ωB97X-D3(BJ) run on transition state of the gas-phase ligand exchange TaH3Cp2 + AlCl3 → TaH3CpCl + AlCpCl2, elementary reaction 1 of 2 in the spin-singlet route finished: Ta-C distance (bond that the reaction breaks) = 2.48 Å, Ta-C Mayer bond order (bond that the reaction breaks) = 1.15, Al-Cl distance (bond that the reaction breaks) = 2.15 Å, Al-Cl Mayer bond order (bond that the reaction breaks) = 0.94, Ta-Cl distance (bond that the reaction forms) = 2.89 Å, Ta-Cl Mayer bond order (bond that the reaction forms) = 0.29
ωB97X-D3(BJ) run on pre-reaction complex of the gas-phase protolysis Ta(CH₃)(NH₂)₂Cl₂ + NH₃ → Ta(NH₂)₃Cl₂ + CH₄, S = 0 finished: Ta-C distance (bond that the reaction breaks) = 2.20 Å, Ta-C Mayer bond order (bond that the reaction breaks) = 1.01, H-N distance (bond that the reaction breaks) = 1.01 Å, H-N Mayer bond order (bond that the reaction breaks) = 0.96, Ta-N distance (bond that the reaction forms) = 2.36 Å, Ta-N Mayer bond order (bond that the reaction forms) = 0.42
ωB97X-D3(BJ) run on the reactant complex of the gas-phase ligand exchange TaH3Cp2 + AlH3 → TaH4Cp + AlH2Cp, singlet finished: Ta-C distance (bond that the reaction breaks) = 2.38 Å, Ta-C Mayer bond order (bond that the reaction breaks) = 2.13, Al-H distance (bond that the reaction breaks) = 1.61 Å, Al-H Mayer bond order (bond that the reaction breaks) = 0.91, Ta-H distance (bond that the reaction forms) = 3.43 Å, Ta-H Mayer bond order (bond that the reaction forms) = 0.04
ωB97X-D3(BJ) run on metathesis reaction Ta(C₂H₅)F₄ + Zn(C₂H₅)₂ → Ta(C₂H₅)₂F₃ + Zn(C₂H₅)F in the gas phase finished: Ta-C distance (new bond in the first product) = 2.13 Å, Ta-C Mayer bond order (new bond in the first product) = 1.03, Hirshfeld charge on the Ta in the first product = 0.82 e, Zn-F distance (new bond in the second product) = 1.76 Å, Zn-F Mayer bond order (new bond in the second product) = 0.79, Hirshfeld charge on the Zn in the second product = 0.56 e
ωB97X-D3(BJ) run on transition state for gas-phase ligand exchange between TaH₂(CH₃)Cl₂ and SiH₄ to give TaH₃Cl₂ and SiH₃CH₃, on the singlet surface finished: Ta-C distance (breaking bond) = 2.41 Å, Ta-C Mayer bond order (breaking bond) = 0.41, Si-H distance (breaking bond) = 1.86 Å, Si-H Mayer bond order (breaking bond) = 0.25, Ta-H distance (forming bond) = 1.78 Å, Ta-H Mayer bond order (forming bond) = 0.65